Crystal, Space group, Method, Result
BeF6Li2Na, "C2/c, no. 15", DFT (r2SCAN), mean atoms-in-molecules (AIM) basin volume for Na 8.8 Å^3; mean atoms-in-molecules (AIM) basin volume for Li 3.0 Å^3; mean atoms-in-molecules (AIM) basin volume for Be 1.3 Å^3; mean atoms-in-molecules (AIM) basin volume for F 16.7 Å^3
Ag4GeMg5, "P4/mmm, no. 123", DFT (r2SCAN), shear elastic modulus 26.0 GPa; elastic modulus 69.1 GPa; Poisson's ratio 0.33; density 5.71 g/cm^3; bulk modulus 68.2 GPa; AU 3.2